DFT results

r²SCAN gives Zr2PtAl [Amm2] a reflectance (450 nm) of 48 %, a reflectance (550 nm) of 48 %, a reflectance (633 nm) of 58 % and a reflectance (650 nm) of 58 %.
r²SCAN gives Ca₂Pd₅Zn₂Sb [P4/mbm] a reflectance (450 nm) of 55 %, a reflectance (550 nm) of 53 %, a reflectance (633 nm) of 61 % and a reflectance (650 nm) of 62 %.
r²SCAN gives MoCoZn₂ [P4mm] a reflectance (450 nm) of 57 %, a reflectance (550 nm) of 57 %, a reflectance (633 nm) of 58 % and a reflectance (650 nm) of 58 %.
r²SCAN predicts that Li₆PaO₆ [R3̄m] has a reflectance (450 nm) of 8 %, a reflectance (550 nm) of 4 %, a reflectance (633 nm) of 7 % and a reflectance (650 nm) of 7 %.
r²SCAN gives Pd₆Ag₅Te [Immm] a reflectance (450 nm) of 51 %, a reflectance (550 nm) of 57 %, a reflectance (633 nm) of 62 % and a reflectance (650 nm) of 62 %.
r²SCAN predicts that TaCo₄Zn [F4̄3m] has a reflectance (450 nm) of 53 %, a reflectance (550 nm) of 56 %, a reflectance (633 nm) of 59 % and a reflectance (650 nm) of 60 %.
r²SCAN predicts that MgZr2Se4 [P2/m] has a reflectance (450 nm) of 23 %, a reflectance (550 nm) of 34 %, a reflectance (633 nm) of 24 % and a reflectance (650 nm) of 21 %.
r²SCAN gives Hf₃Rh₅ [Pbam] a reflectance (450 nm) of 47 %, a reflectance (550 nm) of 51 %, a reflectance (633 nm) of 56 % and a reflectance (650 nm) of 55 %.